DFT results

Q: What does TASK give for LuInOS (Cmme)?
A: The density of states N(E) averaged over approximately EF ± 0.2 eV is 0.196 states/eV per atom.

Task: estimate the r2SCAN+D4 result for Ga2SSe2 (Imm2).
Answer: electron band mass 0.19 m_0

Q: What does MS-B86bl give for ZnSiAsP (I212121)?
A: The mixing energy relative to ZnSiP2 and ZnSiAs2 in the I-42d structure is 9.045 meV/atom.

Q: What does DFT (LDA) give for ZrTi2O6 (Cm) (remark: doubtful: it includes the strain energy of another functional's geometry)?
A: The ΔHf is -3.50 eV atom⁻¹.

Task: estimate the PET-OMAD-S (machine-learned potential) result for InAl3P3Sb (Pmm2) (remark: without LO-TO splitting).
Answer: top zone-centre optical mode 414 cm^-1

Task: estimate the PET-OMAD-S (machine-learned potential) result for BeZnSTe (R3m) (+1.6% uniaxial deformation along [0001]).
Answer: volume per atom 21.1 Å³/atom

Q: What does DFT (r2SCAN) give for NiCuAl2 (P3m1)?
A: The phonon-limited basal-plane resistivity at room temperature is 7.907 μΩ·cm, the 300 K lattice-scattering resistivity along c is 6.733 μΩ·cm, the electron-phonon coupling strength λ is 0.251 and the electronic MFP λe (T = 300 K) is 14.97 nm.

Task: estimate the DFT (PBEsol) result for CsRbKSb (F-43m).
Answer: electron band mass 0.13 m_0

Q: What does r2SCAN+D3(BJ) give for merenskyite (palladium ditelluride)?
A: The calculated E_gap is 0.00 eV.
Experiment gives it a band gap of 0 eV (C6, a metal, no gap).

Q: What does DFT (r2SCAN) give for VGaF3 (Pm-3m) (remark: doubtful: two programs disagree under PBEsol)?
A: The frequency of the highest optical mode at Γ in the computed cell is 533.4 cm^-1.

Task: estimate the hybrid DFT (HSE06) result for Ba3LaO4 (C2/m) ((001) in-plane biaxial strain of -3%).
Answer: density of states N(E) averaged over approximately EF ± 0.2 eV 0.212 states/eV per atom, total energy per atom referenced to zero strain 18.92 meV/atom and average in-plane stress (tensile positive) -5.368 GPa

Task: estimate the PET-OMat-S (machine-learned potential) result for Ba2SnTe3 (P-3m1) (remark: without LO-TO splitting).
Answer: top zone-centre optical mode 119 cm^-1